DFT results

## Au₂CuSn₄ (R3̄m)
r2SCAN+rVV10 results
formation energy from the elements: -0.06 eV atom⁻¹

## Fe₄RhPd₂Ni (P4/mmm)
MACE-MPA-0 (machine-learned potential) results
formation energy from the elements: -0.02 eV atom⁻¹

## LiCdI3 (C2/m)
r2SCAN+rVV10 results
remark: doubtful: it includes the strain energy of another functional's geometry
formation energy from the elements: -1.16 eV atom⁻¹

## La4AsTe3 (Cmmm)
GGA-PBEsol results
formation energy from the elements: -1.62 eV atom⁻¹

## Hg2Ge2PAs3 (Pc)
mBEEF results
remark: doubtful: it includes the strain energy of another functional's geometry
formation energy from the elements: -0.01 eV atom⁻¹

## RuBi₂O₆ (C2/m)
GGA-PBEsol results
formation energy from the elements: -1.19 eV atom⁻¹

## Ge₂SSe₃ (Cm)
rVV10 results
formation energy from the elements: -0.21 eV atom⁻¹

## Ge₄SSeTe₂ (R3m), R3m order with 30% unlike pairs
r²SCAN results
formation energy from the elements: -0.08 eV atom⁻¹

## ScAg₂Zn (Fm3̄m)
mBEEF results
formation energy from the elements: -0.29 eV atom⁻¹

## Aurivillius-phase barium bismuth niobate
rev-vdW-DF2 results
formation energy from the elements: -2.49 eV atom⁻¹

## Rh₂Al₃ (P3̄m1)
OFR2 results
remark: doubtful: it includes the strain energy of another functional's geometry
formation energy from the elements: -0.83 eV atom⁻¹

## Ta6MoW4Co (Imm2)
HSE results
formation energy from the elements: -0.06 eV atom⁻¹

## CePt2Zn3 (P6/mmm)
LDA results
remark: doubtful: it includes the strain energy of another functional's geometry
formation energy from the elements: -0.63 eV atom⁻¹

## Al₅WCo₄ (P4/mmm)
PET-OMat-S (machine-learned potential) results
formation energy from the elements: -0.46 eV atom⁻¹

## SrNiGa₆ (P4/mmm)
HSE results
remark: doubtful: it includes the strain energy of another functional's geometry
formation energy from the elements: -0.41 eV atom⁻¹

## Fe₂Cu₃Ge (P6₃/mmc)
SevenNet-0 (machine-learned potential) results
formation energy from the elements: 0.15 eV atom⁻¹

## Y₆ScGaN₈ (P2/m)
SevenNet-l3i5 (machine-learned potential) results
formation energy from the elements: -1.49 eV atom⁻¹

## SnSTe (Cm)
r2SCAN+rVV10 results
formation energy from the elements: -0.19 eV atom⁻¹

## MgCr₃VTe₈ (R3m)
GGA-PBEsol results
formation energy from the elements: -0.24 eV atom⁻¹

## CrCo4Ga3 (P4/mmm)
HSE results
remark: doubtful: it includes the strain energy of another functional's geometry
formation energy from the elements: -0.01 eV atom⁻¹

## Mg₂GaSbN₄ (Pmc2₁)
PET-MAD-S 1.6 (machine-learned potential) results
formation energy from the elements: -0.52 eV atom⁻¹

## Zr₂TiGe₂ (P4/mbm)
r²SCAN results
formation energy from the elements: -0.85 eV atom⁻¹

## GaAlAsSb (P3m1)
PET-OMAD-S (machine-learned potential) results
formation energy from the elements: -0.19 eV atom⁻¹

## SnHf₂S₅Te (P3m1)
rev-vdW-DF2 results
formation energy from the elements: -0.95 eV atom⁻¹